Computed values

PET-OMat-S (machine-learned potential) gives Ti₂WAl₂ (C2/m, #12) (-2.4% biaxial strain parallel to (001)) a total energy per atom referenced to zero strain of 16.88 meV/atom and an average in-plane stress (tensile positive) of -7.257 GPa.
CHGNet 0.3.0 (machine-learned potential) gives nickeline (NiAs) (+2.25% biaxial strain parallel to (0001)) a total energy per atom referenced to zero strain of 6.238 meV/atom and an average in-plane stress (tensile positive) of 3.027 GPa.
BEEF-vdW gives Pb₂Sn₂S₃Te (Pmm2, #25) (uniaxial strain ε = -1.2% along [100]) a total energy per atom referenced to zero strain of 0.691 meV/atom and a uniaxial normal stress (compression negative) of -0.622 GPa.
r2SCAN gives calcite-type InBO3 (R-3c) (+1% uniaxial strain along [1-100]) a total energy per atom referenced to zero strain of 0.695 meV/atom and a uniaxial normal stress (compression negative) of 2.318 GPa.
LDA predicts that LaMnSiN (P4/nmm) (-2.4% uniaxial strain along [001]) has a total energy per atom referenced to zero strain of 6.871 meV/atom and a uniaxial normal stress (compression negative) of -6.167 GPa.
r2SCAN gives In₈AlGaAs₁₀ (Cm, #8) (uniaxial ε_[010] = +2%, ε⊥ = 0) a total energy per atom referenced to zero strain of 3.602 meV/atom and a uniaxial normal stress (compression negative) of 2.106 GPa.
PET-OMat-S+D3(BJ) (machine-learned potential) gives Cs2CoSeSF (Cm) (+2% uniaxial strain along [11-20]) a total energy per atom referenced to zero strain of 1.523 meV/atom and a uniaxial normal stress (compression negative) of 1.070 GPa.
PBEsol predicts that Cd₃ZnS₂Te₂ (R3m, #160) (biaxially strained by +1% in the (0001) plane, cell otherwise fixed) has a total energy per atom referenced to zero strain of 1.991 meV/atom and an average in-plane stress (tensile positive) of 1.129 GPa.
PET-OMat-S+D3(BJ) (machine-learned potential) gives Mg₂AlSbN₄ (Pmn2₁, #31) (uniaxial ε_[001] = +1.5%, ε⊥ = 0) a total energy per atom referenced to zero strain of 2.050 meV/atom and a uniaxial normal stress (compression negative) of 3.534 GPa.
PET-MAD-S 1.6 (machine-learned potential) gives SrPd₂In (Pmma, #51) (-2% biaxial strain parallel to (001)) a total energy per atom referenced to zero strain of 6.751 meV/atom and an average in-plane stress (tensile positive) of -2.439 GPa.
PET-OMat-S (machine-learned potential) gives BaCu₄As₂ (R3̄m, #166) (+0.8% biaxial strain parallel to (0001)) a total energy per atom referenced to zero strain of 1.176 meV/atom and an average in-plane stress (tensile positive) of 1.308 GPa.
PBEsol gives Mg₆SnSiNF (F4̄3m, #216) (uniaxial strain ε = -1.6% along [111]) a total energy per atom referenced to zero strain of 1.465 meV/atom and a uniaxial normal stress (compression negative) of -1.764 GPa.
PET-OMAD-S (machine-learned potential) gives MgCdRh₈Zn₄Si₂ (I4/mmm, #139) (sheared by +3% between the [001] and [100] axes) a total energy per atom referenced to zero strain of 3.942 meV/atom and a shear stress τ of 3.123 GPa.
GFN1-xTB (tight binding) gives Zr2Ti5C3N4 (R3m) (+2.4% biaxial strain in the (0001) plane) (remark: doubtful: the cell isn't fully relaxed) a total energy per atom referenced to zero strain of 4.195 meV/atom and an average in-plane stress (tensile positive) of 8.599 GPa.
MEAM (force field) gives MnNi₁₀ (C2/m, #12) (uniaxial ε_[010] = +3.6%, ε⊥ = 0) a total energy per atom referenced to zero strain of 10.71 meV/atom and a uniaxial normal stress (compression negative) of 8.365 GPa.
PBEsol predicts that GeSe₂ (Fdd2, #43) (+2.4% biaxial strain parallel to (100)) has a total energy per atom referenced to zero strain of 2.326 meV/atom and an average in-plane stress (tensile positive) of 0.650 GPa.
PBEsol predicts that NbAu (P4/mmm, #123) (-1% biaxial strain parallel to (001)) (remark: doubtful) has a total energy per atom referenced to zero strain of 2.017 meV/atom.
PET-MAD-S 1.6 (machine-learned potential) gives Pd3Bi2Se2 (C2/m) (+1.5% uniaxial strain along [001]) a total energy per atom referenced to zero strain of 0.559 meV/atom and a uniaxial normal stress (compression negative) of 0.529 GPa.
PET-OMat-S (machine-learned potential) gives TiCo₈ (I4/mmm, #139) (uniaxial strain ε = -0.8% along [001]) a total energy per atom referenced to zero strain of 0.272 meV/atom and a uniaxial normal stress (compression negative) of -1.009 GPa.
MACE-MPA-0 (machine-learned potential) gives Hg₃SSe₂ (P3m1, #156) (uniaxial strain ε = -1% along [0001]) a total energy per atom referenced to zero strain of 0.494 meV/atom and a uniaxial normal stress (compression negative) of -0.528 GPa.
SOGGA gives TaAs (I41md) (+5.4% shear strain between [110] and [001]) a total energy per atom referenced to zero strain of 14.02 meV/atom and a shear stress τ of 5.192 GPa.
MACE-MPA-0 (machine-learned potential) predicts that PbGeTe₆ (P4/mmm, #123) (+2.4% biaxial strain parallel to (110)) has a total energy per atom referenced to zero strain of 7.211 meV/atom and an average in-plane stress (tensile positive) of 1.466 GPa.
MACE-MPA-0 (machine-learned potential) gives Fe₂CrCSn (P4/mmm, #123) (-2% biaxial strain parallel to (001)) a total energy per atom referenced to zero strain of 13.07 meV/atom and an average in-plane stress (tensile positive) of -9.340 GPa.
MACE-MPA-0 (machine-learned potential) gives Sr5N2Se2 (C2/m) (-1.5% biaxial strain in the (001) plane) a total energy per atom referenced to zero strain of 3.327 meV/atom and an average in-plane stress (tensile positive) of -1.315 GPa.